Computed values

hybrid DFT (HSE06) run on Hf_Mo with adjacent adsorbed H in monolayer 2H-MoTe2 without substrate (remark: the same atoms are lower as another defect; such sites, shapes and spins missed their lab check) finished: distance from the Hf atom to its nearest neighbour, H (charge +1) = 1.98 Å, Bader charge of the Hf atom (charge +1) = 1.67 e, distance from the H atom to its nearest neighbour, Te (charge +1) = 1.88 Å, Bader charge of the H atom (charge +1) = -0.26 e, net spin moment (charge 0) = 1 μB, distance from the Hf atom to its nearest neighbour, H (charge 0) = 1.98 Å